Relaxed structures from a DFT study of randomly placed Ar atoms on Mo sites in Mo (Im-3m); 3.0 per 100 lattice sites

They can include metastable forms, forms that only their symmetry keeps from distorting, and reference structures, such as a clean host or a free molecule. Many lattices were held, and may come from another functional. Learned potentials proposed many of the starting structures, and made any amorphous part.

A periodic cell (6 Ar and 194 Mo atoms), relaxed in PBEsol with the lattice free:
200
Lattice="-3.119 -6.252 -12.5108 3.1323 -12.5014 6.2508 -14.0806 -1.5539 4.6982" pbc="T T T"
Mo -4.662 -7.826 -10.946
Mo -6.215 -9.376 -9.395
Mo -3.116 -9.375 -9.366
Mo -6.237 -6.247 -9.379
Mo -3.11 -6.25 -9.388
Mo -7.802 -10.924 -7.887
Mo -1.571 -14.064 -7.819
Mo -4.683 -10.947 -7.821
Mo -1.545 -10.937 -7.818
Mo -14.096 -7.792 -7.779
Mo -7.793 -7.805 -7.82
Mo -4.691 -7.821 -7.813
Mo -1.567 -7.8 -7.797
Mo -4.684 -4.688 -7.819
Mo -10.887 -7.813 -7.697
Mo -0.005 -18.734 -6.253
Mo -6.243 -15.622 -6.256
Mo -3.124 -15.63 -6.257
Mo -9.405 -12.506 -6.292
Mo -6.222 -12.524 -6.266
Mo -3.098 -12.504 -6.255
Mo -3.111 -9.376 -6.255
Mo -6.224 -9.348 -6.281
Mo -9.392 -6.253 -6.256
Mo -6.253 -6.242 -6.257
Mo -12.52 -12.5 -6.235
Mo -15.636 -9.372 -6.235
Mo -12.531 -9.389 -6.197
Mo -9.399 -9.361 -6.246
Mo -12.516 -6.304 -6.234
Mo -3.124 -6.251 -6.25
Mo -7.799 -17.159 -4.712
Mo -4.674 -17.184 -4.697
Mo -1.545 -17.193 -4.694
Mo -14.067 -14.059 -4.67
Mo -10.948 -14.053 -4.707
Mo -7.805 -14.094 -4.691
Mo -4.679 -14.061 -4.713
Mo -1.561 -14.063 -4.69
Mo -14.079 -10.928 -4.661
Mo -10.989 -10.944 -4.659
Ar -7.81 -10.899 -4.703
Mo -4.629 -10.934 -4.701
Mo -1.55 -10.929 -4.695
Mo -14.075 -7.814 -4.665
Mo -10.933 -7.818 -4.653
Mo -7.804 -7.753 -4.685
Mo -4.673 -7.804 -4.7
Mo -1.545 -7.795 -4.666
Mo -7.799 -4.685 -4.704
Mo -4.682 -4.688 -4.69
Mo -1.556 -4.689 -4.704
Mo -9.381 -15.608 -3.168
Mo -6.227 -18.709 -3.106
Mo -9.41 -18.644 -3.102
Mo -12.51 -15.615 -3.134
Mo -6.242 -15.617 -3.135
Mo -3.121 -15.622 -3.14
Mo -0.003 -15.626 -3.13
Mo -12.504 -12.512 -3.098
Mo -9.394 -12.508 -3.107
Mo -6.24 -12.528 -3.106
Mo -3.112 -12.501 -3.139
Mo -0.006 -12.501 -3.131
Mo -12.519 -9.382 -3.11
Mo -6.227 -9.359 -3.129
Mo -3.106 -9.369 -3.132
Mo 0.002 -9.392 -3.127
Mo -9.392 -9.342 -3.086
Mo -3.136 -6.256 -3.131
Mo -15.636 -6.227 -3.14
Mo -12.518 -6.25 -3.119
Mo -9.395 -6.223 -3.142
Mo -6.255 -6.238 -3.12
Mo -6.254 -3.14 -3.147
Mo -3.141 -3.122 -3.132
Mo -14.079 -17.18 -1.567
Mo -10.956 -17.194 -1.591
Mo -7.786 -17.192 -1.589
Mo -4.679 -17.198 -1.593
Mo -14.076 -14.059 -1.557
Mo -4.679 -14.061 -1.592
Mo -1.574 -14.056 -1.56
Mo -10.947 -14.028 -1.596
Mo -7.781 -14.026 -1.571
Mo -10.949 -10.916 -1.55
Mo -4.685 -10.939 -1.614
Mo -1.55 -10.944 -1.563
Mo -14.071 -7.808 -1.573
Mo -10.928 -7.805 -1.573
Mo -4.693 -7.819 -1.587
Mo -1.577 -7.826 -1.55
Mo -14.075 -4.682 -1.557
Mo -10.935 -4.67 -1.557
Mo -7.822 -4.688 -1.583
Mo -4.708 -4.669 -1.559
Mo -1.607 -4.701 -1.568
Mo -1.581 -1.562 -1.564
Mo -14.07 -10.934 -1.545
Mo -7.807 -10.929 -1.516
Mo -7.804 -7.818 -1.546
Mo -9.42 -3.157 -0.094
Mo -12.495 -18.761 -0.002
Mo -12.566 -15.63 0.011
Ar -9.381 -15.626 0.031
Mo -6.204 -15.642 -0.02
Mo -3.102 -15.639 -0.01
Mo 0.017 -15.628 -0.004
Mo -12.51 -12.495 0.005
Mo -6.27 -12.521 -0.005
Mo -3.106 -12.516 -0.03
Mo 0.014 -12.505 -0.01
Mo -9.396 -12.448 0.011
Mo -12.515 -9.362 0.011
Mo -9.406 -9.358 0.021
Mo -3.107 -9.354 -0.025
Mo 0.01 -9.383 -0.001
Mo -6.278 -9.342 -0.012
Mo -9.384 -6.267 -0.006
Mo -0.012 -6.274 0.027
Mo -12.514 -6.238 -0.029
Mo -6.266 -6.24 0
Mo -3.136 -6.236 -0.001
Mo -6.23 -3.138 -0.047
Mo -3.119 -3.123 -0.001
Mo -0.031 -3.102 0.023
Mo -4.675 -14.112 1.536
Mo -1.55 -14.066 1.548
Mo -10.928 -7.839 1.537
Mo -7.785 -4.783 1.525
Mo -14.115 -4.661 1.545
Mo -10.97 -4.701 1.52
Mo -4.631 -1.547 1.536
Mo -10.96 -17.205 1.581
Mo -7.799 -17.204 1.586
Mo 1.572 -14.075 1.572
Mo -10.973 -14.042 1.585
Mo -7.8 -14.041 1.579
Mo -10.958 -10.935 1.574
Mo -7.879 -10.925 1.587
Ar -4.708 -10.94 1.555
Mo -1.513 -10.929 1.571
Mo -14.093 -7.819 1.55
Mo -7.797 -7.833 1.571
Mo -4.673 -7.762 1.551
Mo -1.544 -7.798 1.554
Mo -4.67 -4.68 1.551
Mo -1.546 -4.687 1.56
Ar -7.869 -1.659 1.623
Mo -12.522 -15.619 3.143
Mo -6.257 -15.632 3.105
Mo -12.502 -12.509 3.121
Mo -9.398 -12.503 3.146
Mo -6.293 -12.526 3.111
Mo -3.111 -12.525 3.121
Mo 0.005 -12.507 3.126
Mo -12.533 -9.421 3.139
Mo -9.408 -9.374 3.132
Mo -3.107 -9.358 3.147
Mo 0.024 -9.373 3.118
Mo -9.319 -6.306 3.137
Mo -6.248 -6.253 3.116
Mo -0.005 -6.253 3.142
Ar -12.448 -6.196 3.144
Mo -3.117 -6.238 3.11
Ar -9.384 -3.108 3.131
Mo -6.149 -3.14 3.144
Mo -12.59 -3.048 3.146
Mo -9.385 -15.616 3.183
Mo -6.268 -9.368 3.155
Mo -4.673 -14.042 4.629
Mo -10.943 -14.06 4.708
Mo -7.805 -14.041 4.673
Mo -1.571 -14.045 4.664
Mo -10.947 -10.943 4.693
Mo -7.811 -10.939 4.708
Mo -4.684 -10.931 4.734
Mo -1.574 -10.941 4.703
Mo 1.559 -10.932 4.685
Mo -10.911 -7.84 4.727
Mo -7.779 -7.832 4.697
Mo -4.685 -7.797 4.682
Mo -1.583 -7.816 4.677
Mo -7.787 -4.722 4.74
Mo -10.964 -4.693 4.759
Mo -6.276 -12.474 6.227
Mo -3.092 -12.473 6.24
Mo 0.019 -12.495 6.243
Mo -9.405 -15.625 6.263
Mo -12.507 -12.498 6.252
Mo -9.388 -12.492 6.279
Mo -12.513 -9.361 6.263
Mo -9.395 -9.371 6.252
Mo -6.265 -9.36 6.263
Mo -12.512 -6.236 6.311
Mo -10.983 -14.038 7.814
Mo -7.92 -14.013 7.778
Mo -10.946 -10.923 7.825
Mo -7.819 -10.917 7.814
Mo -9.394 -12.471 9.407

A periodic cell (6 Ar and 194 Mo atoms), relaxed in PBEsol with the lattice free:
200
Lattice="-0.0003 -6.2495 -12.5122 -12.5091 -6.2528 3.1293 -6.2552 12.506 -6.2599" pbc="T T T"
Mo -7.838 4.674 -17.234
Mo -9.384 3.133 -15.652
Mo -6.252 3.083 -15.655
Mo -15.635 0.016 -15.644
Mo -12.519 3.123 -15.647
Ar -6.274 6.274 -15.639
Mo -17.166 -1.593 -14.114
Mo -14.057 -1.57 -14.082
Mo -10.965 -1.568 -14.084
Mo -7.88 -1.553 -14.07
Ar -4.706 -1.619 -14.086
Mo -17.19 1.583 -14.102
Mo -14.069 1.572 -14.086
Mo -10.946 1.562 -14.09
Mo -7.827 1.561 -14.092
Mo -4.684 1.601 -14.077
Mo -10.971 4.692 -14.081
Mo -7.848 4.685 -14.072
Mo -9.378 3.154 -12.572
Mo -6.273 -6.252 -12.5
Mo -15.615 -6.23 -12.507
Mo -12.48 -6.236 -12.491
Mo -9.382 -6.248 -12.505
Mo -3.084 -3.159 -12.484
Mo -15.641 -3.109 -12.499
Mo -12.509 -3.126 -12.493
Mo -9.397 -3.131 -12.549
Mo -6.274 -3.146 -12.475
Mo -15.582 0.001 -12.526
Mo -12.504 -0.009 -12.509
Mo -9.402 0.017 -12.527
Mo -6.283 0.007 -12.502
Mo -3.114 0.033 -12.479
Mo -15.641 3.121 -12.516
Mo -12.508 3.13 -12.521
Mo -6.261 3.139 -12.54
Mo -9.389 6.261 -12.516
Mo -6.257 6.259 -12.454
Mo -6.258 9.377 -12.514
Mo -7.809 1.576 -11.054
Mo -10.943 -7.828 -10.953
Mo -10.96 -4.711 -10.963
Mo -7.79 -4.698 -10.969
Mo -1.601 -4.648 -10.98
Mo -14.072 -1.562 -10.954
Mo -10.96 -1.523 -10.955
Mo -7.797 -1.532 -10.973
Mo -14.071 1.566 -10.956
Mo -10.956 1.579 -10.975
Mo -14.074 4.688 -10.958
Mo -10.938 4.69 -10.957
Mo -7.815 4.69 -10.961
Mo -14.018 -7.802 -10.934
Mo -7.815 -7.82 -10.948
Mo -4.707 -7.81 -10.943
Mo -14.084 -4.688 -10.944
Mo -4.69 -4.678 -10.948
Mo -17.182 -1.57 -10.917
Mo -4.688 -1.538 -10.88
Mo -17.192 1.588 -10.94
Mo -4.7 1.578 -10.949
Mo -4.697 4.691 -10.913
Mo -7.828 7.822 -10.938
Mo -9.456 3.179 -9.523
Mo -12.494 -9.377 -9.378
Mo -9.395 -9.395 -9.369
Mo -9.384 -6.304 -9.379
Mo -6.259 -6.255 -9.386
Mo -12.496 -6.242 -9.384
Mo -3.187 -6.249 -9.388
Mo -15.661 -3.099 -9.394
Mo -12.579 -3.116 -9.38
Ar -9.386 -3.055 -9.35
Mo -6.207 -3.147 -9.367
Mo -3.121 -3.121 -9.363
Mo -15.638 0.006 -9.408
Mo -12.504 0.019 -9.391
Mo -6.222 -0.031 -9.398
Mo -3.107 0.005 -9.363
Mo -9.403 0.073 -9.405
Mo -15.666 3.12 -9.415
Mo -12.55 3.142 -9.4
Mo -6.23 3.149 -9.412
Mo -12.5 6.245 -9.374
Mo -9.394 6.277 -9.386
Mo -6.286 6.254 -9.374
Mo -6.269 9.384 -9.393
Ar -7.74 1.44 -7.943
Mo -14.101 1.559 -7.882
Mo -14.076 -7.798 -7.821
Mo -10.944 -7.807 -7.818
Mo -7.826 -7.828 -7.815
Mo -14.095 -4.7 -7.824
Mo -10.972 -4.7 -7.791
Mo -7.788 -4.722 -7.791
Mo -4.689 -4.694 -7.808
Mo -1.585 -4.664 -7.804
Mo -7.82 -1.654 -7.789
Mo -14.102 -1.56 -7.822
Mo -4.682 -1.567 -7.806
Mo -1.564 -1.552 -7.81
Mo -11.002 -1.539 -7.783
Mo -17.202 1.566 -7.817
Mo -11.055 1.573 -7.834
Mo -4.623 1.561 -7.81
Mo -17.197 4.68 -7.815
Mo -14.092 4.695 -7.824
Mo -10.995 4.716 -7.84
Mo -4.673 4.696 -7.83
Mo -7.809 4.789 -7.842
Mo -10.953 7.821 -7.827
Mo -7.827 7.845 -7.817
Mo -4.745 7.821 -7.826
Ar -9.184 2.954 -6.444
Mo -12.509 -9.307 -6.255
Mo -12.501 -6.234 -6.273
Mo -6.275 -6.24 -6.258
Mo -15.627 -3.135 -6.265
Mo -3.115 -3.128 -6.263
Mo -15.665 -0.016 -6.283
Mo -12.5 -0.037 -6.287
Mo -3.094 3.126 -6.258
Mo -15.658 3.156 -6.292
Mo -12.516 3.16 -6.261
Mo -15.64 6.269 -6.262
Mo -12.512 6.267 -6.264
Mo -6.272 6.272 -6.271
Mo -9.376 9.402 -6.254
Mo -6.268 9.385 -6.26
Mo -9.386 -6.263 -6.248
Mo -9.386 -3.179 -6.179
Mo -12.506 -3.137 -6.249
Mo -6.241 -3.145 -6.241
Mo -9.411 -0.136 -6.218
Mo -6.232 -0.04 -6.231
Mo -3.115 -0.001 -6.241
Mo -6.133 3.167 -6.226
Mo -9.402 6.289 -6.246
Mo -4.671 4.701 -4.774
Mo -10.943 -7.798 -4.681
Mo -14.062 -4.692 -4.685
Mo -10.949 -4.692 -4.668
Mo -7.819 -4.697 -4.669
Mo -4.689 -4.688 -4.689
Mo -14.059 -1.606 -4.699
Mo -10.938 -1.571 -4.684
Mo -7.812 -1.576 -4.672
Mo -4.707 -1.55 -4.698
Mo -1.561 -1.556 -4.691
Mo -10.899 1.541 -4.671
Ar -14.039 1.601 -4.677
Mo -4.667 1.574 -4.681
Mo -1.565 1.574 -4.676
Mo -17.2 4.691 -4.711
Mo -10.969 4.711 -4.68
Mo -7.787 4.721 -4.656
Mo -14.086 4.755 -4.694
Mo -14.073 7.82 -4.696
Mo -10.943 7.836 -4.696
Mo -7.811 7.811 -4.688
Mo -4.687 7.797 -4.703
Mo -7.778 1.55 -4.585
Mo -6.294 6.265 -3.169
Mo -12.505 -6.253 -3.138
Mo -9.37 -6.263 -3.118
Mo -12.509 -3.131 -3.109
Mo -9.383 -3.129 -3.113
Mo -6.256 -3.128 -3.12
Mo -3.129 -3.119 -3.128
Mo -15.645 -0.002 -3.125
Mo -12.468 -0.015 -3.112
Mo -9.369 -0.001 -3.101
Mo -6.264 -0.003 -3.12
Mo -3.133 -0.007 -3.126
Mo -12.494 3.147 -3.117
Mo -9.394 3.145 -3.111
Mo -6.275 3.109 -3.118
Mo -3.098 3.105 -3.146
Mo -15.68 3.165 -3.091
Mo -12.498 6.255 -3.14
Mo -9.404 6.256 -3.142
Mo -10.951 -4.689 -1.558
Mo -7.817 -4.685 -1.556
Mo -14.079 -1.558 -1.561
Mo -7.828 -1.564 -1.557
Mo -4.682 -1.575 -1.562
Mo -1.564 -1.555 -1.577
Mo -10.949 -1.549 -1.577
Mo -4.691 1.499 -1.55
Mo -10.955 1.564 -1.562
Mo -7.814 1.563 -1.553
Mo -1.564 1.571 -1.574
Mo -14.081 1.558 -1.489
Mo -12.509 -6.249 -0.003
Mo -12.499 -3.115 0.002
Mo -9.38 -3.128 0.017
Mo -6.249 -3.12 0
Mo -3.135 -0.011 0.006
Mo -10.943 -4.688 1.552
Mo -12.512 -6.252 3.068

A periodic cell (6 Ar and 194 Mo atoms), relaxed in PBEsol with the lattice free:
200
Lattice="-0.0045 12.5069 6.2584 0.0003 6.2511 -12.5119 -15.6221 0.0044 0.0025" pbc="T T T"
Mo -12.514 6.26 -12.492
Mo -9.361 6.251 -12.497
Mo -6.232 6.256 -12.507
Mo -14.067 7.821 -10.953
Mo -7.812 7.817 -10.952
Mo -10.937 7.814 -10.945
Mo -4.691 7.825 -10.934
Mo -1.559 7.816 -10.933
Mo -15.616 6.26 -9.377
Mo -12.486 6.252 -9.366
Mo -9.38 6.262 -9.382
Mo -6.263 6.252 -9.367
Mo -3.131 6.294 -9.378
Mo -15.615 9.371 -9.371
Mo -12.504 9.379 -9.378
Mo -9.377 9.384 -9.371
Mo -6.252 9.377 -9.382
Mo -3.125 9.37 -9.367
Mo -15.593 12.486 -9.357
Mo -12.488 12.494 -9.38
Mo -9.378 12.496 -9.381
Mo -3.143 12.485 -9.366
Mo -14.061 4.691 -7.813
Mo -10.954 4.711 -7.838
Mo -7.807 4.731 -7.832
Mo -4.691 4.721 -7.808
Mo -1.543 4.706 -7.807
Mo -14.058 7.822 -7.816
Mo -10.942 7.828 -7.823
Mo -7.814 7.835 -7.825
Mo -4.696 7.835 -7.808
Mo -1.56 7.823 -7.817
Mo -10.943 10.943 -7.813
Mo -7.813 10.95 -7.838
Mo -1.565 10.945 -7.815
Mo -14.07 10.962 -7.831
Mo -4.674 10.954 -7.84
Mo -14.051 14.087 -7.823
Mo -10.936 14.065 -7.809
Mo -7.829 14.089 -7.837
Mo -4.696 14.065 -7.839
Mo -1.552 14.065 -7.786
Mo -0.001 3.125 -6.252
Mo -12.535 3.15 -6.255
Mo -6.23 6.234 -6.255
Mo -0.02 6.234 -6.259
Mo -9.365 6.3 -6.251
Mo -3.12 6.261 -6.254
Mo -6.254 9.373 -6.253
Mo 0 9.374 -6.258
Mo -12.505 12.51 -6.255
Mo -9.372 12.508 -6.258
Mo -6.253 12.513 -6.309
Mo -6.251 15.639 -6.26
Mo -3.132 15.629 -6.302
Mo -3.128 18.753 -6.251
Mo -0.029 18.752 -6.251
Mo -6.193 3.14 -6.243
Mo -12.509 6.256 -6.249
Mo -12.492 9.382 -6.249
Mo -9.362 9.4 -6.241
Mo -3.13 9.395 -6.25
Mo -3.13 12.511 -6.245
Mo -0.008 12.513 -6.231
Mo -12.503 15.632 -6.244
Mo -9.365 15.622 -6.242
Mo -0.004 15.644 -6.247
Mo -14.066 4.699 -4.682
Mo -10.964 4.722 -4.665
Mo -7.805 4.713 -4.675
Mo -4.695 4.719 -4.69
Mo -1.543 4.717 -4.697
Mo -14.058 7.816 -4.683
Mo -10.938 7.834 -4.696
Mo -7.815 7.818 -4.684
Mo -4.69 7.821 -4.701
Mo -1.561 7.832 -4.698
Mo -14.064 10.947 -4.691
Mo -10.943 10.948 -4.694
Mo -7.831 10.924 -4.722
Mo -4.68 10.916 -4.721
Mo -1.547 10.929 -4.702
Mo -14.05 14.074 -4.687
Mo -10.949 14.07 -4.698
Mo -7.829 14.077 -4.714
Mo -4.69 14.082 -4.745
Mo -1.528 14.053 -4.712
Mo -14.055 17.2 -4.688
Mo -10.946 17.203 -4.696
Mo -7.828 17.213 -4.7
Mo -4.714 17.225 -4.715
Mo -1.554 17.215 -4.707
Ar -6.107 12.482 -3.166
Mo -9.391 15.647 -3.191
Ar -3.183 15.579 -3.156
Mo -15.567 3.127 -3.118
Mo -12.495 3.136 -3.12
Mo -9.377 3.149 -3.075
Mo -6.302 3.122 -3.128
Ar -3.11 3.141 -3.103
Mo -15.619 6.249 -3.146
Mo -6.259 6.237 -3.145
Mo -12.489 6.251 -3.129
Mo -9.382 6.253 -3.123
Mo -3.133 6.3 -3.134
Mo -6.263 9.317 -3.12
Mo -15.608 9.384 -3.137
Mo -12.506 9.376 -3.136
Mo -9.372 9.38 -3.141
Mo -3.128 9.375 -3.14
Mo -3.028 12.438 -3.121
Mo -15.607 12.506 -3.111
Mo -12.486 12.521 -3.132
Mo -9.39 12.508 -3.134
Mo -15.585 15.642 -3.127
Mo -12.5 15.642 -3.125
Mo -6.329 15.688 -3.121
Mo -14.036 1.559 -1.575
Mo -10.94 1.569 -1.551
Mo -7.835 1.556 -1.561
Mo -10.932 7.817 -1.571
Mo -7.828 7.813 -1.556
Mo -4.693 7.815 -1.559
Mo -1.55 7.829 -1.623
Mo -14.07 10.939 -1.55
Mo -10.956 10.922 -1.613
Mo -7.819 10.93 -1.557
Mo -1.546 10.929 -1.56
Mo -14.051 14.057 -1.553
Mo -10.961 14.05 -1.583
Mo -4.716 1.546 -1.538
Mo -1.543 1.55 -1.535
Mo -14.064 4.705 -1.547
Mo -10.948 4.695 -1.548
Mo -7.818 4.694 -1.549
Mo -4.702 4.719 -1.529
Mo -1.546 4.713 -1.537
Mo -14.05 7.831 -1.547
Mo -4.65 10.895 -1.521
Mo -7.87 14.088 -1.511
Mo -4.717 14.05 -1.526
Mo -1.53 14.061 -1.549
Mo -12.501 3.133 0.012
Mo -9.379 3.126 0.013
Mo -6.246 3.127 0.009
Mo 0 3.107 0.007
Mo -15.612 6.23 -0.026
Mo -12.499 6.246 -0.003
Mo -9.37 6.248 0.008
Mo -6.251 6.243 -0.017
Mo -3.146 6.231 -0.018
Mo -15.614 9.408 -0.02
Mo -12.5 9.362 -0.019
Mo -9.339 9.363 -0.042
Mo -6.255 9.385 0
Mo -3.158 9.405 -0.03
Mo -9.365 12.43 0.002
Mo -12.544 12.527 -0.018
Mo -6.24 12.527 0.049
Mo -3.129 12.514 0.002
Mo -0.027 12.535 0.006
Ar -9.335 15.536 -0.043
Mo -3.128 15.631 -0.005
Mo -3.131 3.116 0.063
Ar -1.597 7.808 1.529
Mo -1.558 4.637 1.583
Mo -14.067 4.692 1.565
Mo -10.94 4.685 1.571
Mo -7.814 4.684 1.56
Mo -4.692 4.693 1.579
Mo -14.016 7.826 1.575
Mo -10.941 7.776 1.567
Mo -7.821 7.819 1.564
Mo -4.75 7.815 1.565
Mo -14.109 10.945 1.575
Mo -7.773 10.928 1.589
Mo -4.692 10.937 1.576
Ar -10.941 10.997 1.565
Mo -1.568 10.996 1.564
Mo -14.058 14.075 1.566
Mo -10.947 14.132 1.582
Mo -7.809 14.052 1.601
Mo -4.694 14.057 1.565
Mo -1.555 14.066 1.558
Mo -6.269 6.252 3.118
Mo -9.363 9.362 3.147
Mo -6.259 9.383 3.135
Mo -3.149 9.397 3.139
Mo -12.511 12.528 3.148
Mo -6.254 12.516 3.133
Mo -3.138 12.473 3.135
Mo -0.008 12.519 3.14
Mo -15.617 9.399 3.152
Mo -12.514 9.359 3.161
Mo -9.365 12.531 3.169
Mo -14.083 10.937 4.688
Mo -10.951 10.95 4.745
Mo -7.811 10.947 4.701
Mo -4.685 10.924 4.683
Mo -1.562 10.942 4.684
